Computed values

Ti-for-B substitution in a suspended h-BN monolayer by rev-vdW-DF2 (remark: the electrons may not be bound; such values missed their lab check) -> transition level above valence band (0/-1) 4.36 eV, transition level relative to the vacuum level (0/-1) -1.61 eV
Nb on Mo's site beside O on S's site in free-standing monolayer 2H-MoS2 by r2SCAN+rVV10 (remark: such values missed their lab check) -> transition level above valence band (+1/0) -0.23 eV, transition level below conduction band (+1/0) 2.00 eV, transition level relative to the vacuum level (+1/0) -6.39 eV, transition level above valence band (0/-1) 0.64 eV, transition level below conduction band (0/-1) 1.13 eV, transition level relative to the vacuum level (0/-1) -5.52 eV
hexagonal CdSe, point defect Ga<sub>Cd</sub> by HSE06 + a hydrogenic model with r2SCAN's band mass (remark: spin-orbit coupling matters here, and is left out; this method missed its lab check) -> transition level above valence band (+1/0) 1.57 eV, transition level below conduction band (+1/0) 0.02 eV
4H-SiC [P6<sub>3</sub>mc], point defect N<sub>i</sub> by G₀W₀@r2SCAN + r2SCAN relaxation energies (remark: a lower state may be missing; the host's gap may be too narrow; not converged with the cell's size; not checked against measurements) -> transition level above valence band (+1/0) 1.12 eV, transition level above valence band (0/-1) 2.25 eV
monoclinic InGaZnO<sub>4</sub> [P2/m], Al<sub>Zn</sub>–O<sub>i</sub> complex, ordered cation arrangement, most stable geometry at each charge q by HSE06 hybrid DFT (remark: not checked against measurements) -> transition level above valence band (+1/-1) 2.01 eV, pressure coefficient of the transition level's height above the valence band (+1/-1) -14 meV/GPa, pressure coefficient of the transition level's depth below the conduction band (+1/-1) 37 meV/GPa
2H-WSe2 [P63/mmc], Sn on Se's site by HSE06 hybrid DFT -> transition level above valence band (0/-1) 0.65 eV, transition level below conduction band (0/-1) 0.87 eV, transition level above valence band (-1/-2) 1.10 eV, transition level below conduction band (-1/-2) 0.42 eV
α-Ga2O3 [R-3c], Na on Ga's site by HSE06 hybrid DFT (remark: a charge may not be stable; the carriers may be the host's own; the host's gap may be too narrow) -> transition level above valence band (+2/+1) 0.72 eV, transition level below conduction band (+2/+1) 3.92 eV, transition level above valence band (+1/0) 0.86 eV, transition level below conduction band (+1/0) 3.78 eV
GaN, point defect Ag<sub>Ga</sub>, lowest-energy configuration for each charge state by DD-r2SCAN (remark: not checked against measurements) -> transition level above valence band (0/-1) 1.54 eV, pressure coefficient of the transition level's height above the valence band (0/-1) 4 meV/GPa, pressure coefficient of the transition level's depth below the conduction band (0/-1) 34 meV/GPa
baddeleyite (ZrO<sub>2</sub>), point defect Si<sub>Zr</sub>, overall spin moment 0 μB when the defect charge is 0, 1 μB when it is -1, metastable arrangement when it is 0 by r2SCAN meta-GGA (remark: this method missed its lab check) -> transition level above valence band (0/-1) 3.75 eV, transition level below conduction band (0/-1) 0.40 eV
extra lead atom in fluorosilicate glass (SiOF) with F content of 7%, average of the lowest-energy sites of the cells by r2SCAN+rVV10 on r2SCAN geometries (remark: not checked against measurements; the glass is a bond-switching model) -> transition level above valence band (+2/+1) 2.43 eV, transition level above valence band (+1/0) 4.29 eV
ScAl7N8 [Cm], B on Al's site, an ordered alloy, on the 4b site with 4 N neighbours at a mean 1.89 Å by G₀W₀@r2SCAN + r2SCAN relaxation energies (remark: a charge may not be stable; the host's gap may be too narrow; a doubtful quasiparticle; not converged with the cell's size; not checked against measurements) -> transition level above valence band (0/-1) 5.81 eV
wurtzite AlN [P63mc], Pt on Al's site by r2SCAN with HSE06 band edges (remark: spin-orbit coupling matters here, and is left out; less sure for a partly filled d or f shell; the host's gap may be too narrow) -> transition level above valence band (+2/+1) 0.85 eV, transition level below conduction band (+2/+1) 4.75 eV, transition level above valence band (+1/0) 1.81 eV, transition level below conduction band (+1/0) 3.79 eV, transition level above valence band (0/-1) 3.02 eV, transition level below conduction band (0/-1) 2.58 eV
cubic C [Fd-3m], point defect Ag<sub>C</sub>, lowest-energy configuration for each charge state by r2SCAN meta-GGA (remark: the spin is unsure) -> transition level above valence band (+1/0) 1.06 eV, pressure coefficient of the transition level's height above the valence band (+1/0) 3 meV/GPa, pressure coefficient of the transition level's depth below the conduction band (+1/0) 2 meV/GPa
Al_W point defect in suspended monolayer 2H-WS<sub>2</sub> by dielectric-dependent range-separated hybrid r2SCAN (remark: such values missed their lab check) -> transition level above valence band (+1/0) 0.37 eV, transition level below conduction band (+1/0) 2.55 eV, transition level relative to the vacuum level (+1/0) -6.06 eV, transition level above valence band (0/-1) 1.56 eV, transition level below conduction band (0/-1) 1.37 eV, transition level relative to the vacuum level (0/-1) -4.87 eV
alpha-Al<sub>2</sub>O<sub>3</sub> [R-3c], point defect V<sub>Al</sub>, lowest-energy configuration for each charge state by DD-r2SCAN (remark: not checked against measurements) -> transition level above valence band (-1/-2) 2.73 eV, pressure coefficient of the transition level's height above the valence band (-1/-2) 3 meV/GPa, pressure coefficient of the transition level's depth below the conduction band (-1/-2) 47 meV/GPa
monoclinic HfO<sub>2</sub>, point defect C<sub>Hf</sub> by r2SCAN with HSE06 band edges + a polaron self-interaction correction (remark: the host's gap may be too narrow; the carriers probably lie mostly on the host's atoms) -> transition level above valence band (+1/0) 1.01 eV, transition level below conduction band (+1/0) 4.68 eV